Calculated properties

- thermal ALD cycle TiF4 → purge → SiH4 → purge → H2 → purge for Ti5Si3 on the Si/Ti-terminated (0001) surface of Ti5Si3, doses: 10 Pa for 2 s then 100 Pa for 10 s then 100 Pa for 10 s, with 5 s purges: a mean-field microkinetic model on rev-vdW-DF2 (worse than guessing on published processes) (remark: this model missed its lab check; some by-products' volatility is assumed; whether it grows is reversed if a metal atom can join or leave the film with one halogen; self-limited growth, off the film's composition) net per-cycle Si growth at 200 °C 0.25 atoms/nm², net per-cycle Ti growth at 200 °C 0.26 atoms/nm², net per-cycle Si growth at 300 °C 6.7 atoms/nm², net per-cycle Ti growth at 300 °C 3.4 atoms/nm²